1. hexagonal LaNiSb (P63/mmc), silicon replacing antimony, site fraction 1/8: r²SCAN density of states within about 0.4 eV of the Fermi level 0.543 states/eV per atom
2. monoclinic In6Al2N5P3 (Cm), neutral vacant indium site (site 6 of 6), 32-site supercell: HISS density of states within about 0.4 eV of the Fermi level 0.263 states/eV per atom